DFT results

Crystal	Case	Functional	Remark	E_f(EF,electrode) relative to molecular H2 and molecular O2 [eV]
H replacing O in the TiN(001)/m-HfO2(010)/TiN(001) stack with 3.7 additional O per square nanometre	d = 2.0 Å from the electrode's outermost plane, interface 1, 2 Hf + 1 Ti coordination, 9.4×10¹³ cm^-2	DFT-PBEsol	one site in one model; not checked against measurements	4.20